Calculated properties

Mg2TeS [I-42d] / r2SCAN+rVV10 / shear modulus: 16 GPa / Young modulus: 44 GPa
(101) Ag2CuGe2Si3P6 surface [I-42m, no. 121] / r2SCAN (remark: may be polar) / specific surface energy: 0.98 J/m^2
CaTe2 [Pa-3, no. 205], temperature: 600, bands: hse06, doping: 21 / Boltzmann transport at a constant relaxation time (r2SCAN's bands fitted to HSE06's, with spin-orbit coupling) / Seebeck coefficient at 600 K and a hole concentration of 10²¹ cm⁻³ in the constant relaxation time approximation: 169 μV K⁻¹ / m*_cond (p = 10²¹ cm⁻³, T = 600 K): 5.04 m_e / hole complexity factor at 600 K and p = 10²¹ cm⁻³: 0.6 / maximum p-type power factor at 600 K (τ = 10 fs): 16.4 μW/(cm K²) / peak thermoelectric power factor (PF) for holes along the most favourable axis at 600 K with a constant relaxation time of 10 fs: 16.4 μW/(cm K²) / p-type PF_best/PF_worst at 600 K and the optimal doping for the best axis: 1.0
CaMg [Pm-3m], spin-orbit: if heavy / phonons alone in r2SCAN, at 300 K / phonon-limited electrical resistivity at 300 K (r2SCAN, including any spin-orbit correction): 8.22 μΩ cm / electron mean free path λ at 300 K (r2SCAN, with any SOC correction): 13.5 nm
(001) SmPN2 surface [Pmmn, no. 59] / r2SCAN / specific surface energy: 0.36 J/m^2
Nb4O3N [Pm-3m, no. 221] / r2SCAN / lowest principal plasma energy: 4.49 eV / middle principal plasma frequency normalised by the highest: 1 / α_sol (flat surface): 18 % / luminous transmittance in daylight (10 nm film): 21 % / Q_LSP (−ε′/ε″) at 633 nm: 1.41 / power reflection coefficient at 633 nm: 81 %
NaCl-type lutetium nitride, temperature: 300, mass of: N, mass: 6.0 / Boltzmann equation in the hybrid HSE06, with N's mass set to 6 / HSE06 Boltzmann-transport mean phonon thermal conductivity at 300 K with mass substitution on one element: 35.07 W/m·K / phonon thermal conductivity κ_ph in the best heat-conducting direction at 300 K from HSE06 Boltzmann transport, with the mass of one atomic species altered: 35.07 W/m·K / HSE06 Boltzmann-transport lattice thermal conductivity κ_l along the poorest-conducting direction at 300 K after mass substitution on one element: 35.07 W/m·K / κ_ph along the most conductive direction divided by κ_ph along the least conductive at 300 K (Peierls–Boltzmann equation, HSE06, one element's mass artificially changed): 1.00 / isotopically pure κ_lat at 300 K (orientational average, phonon BTE, HSE06, mass substitution on one element): 35.09 W/m·K / mean relative phonon linewidth at 300 K (BTE, HSE06, one element's mass changed): 1.34 %
Ti7O9N2 [C2/m, no. 12], wavelength: 555, thickness: 200 / r2SCAN, for the best-conducting or the mean polarisation / energy of the lowest-lying plasmon mode for the most conducting or the mean polarization: 2.00 eV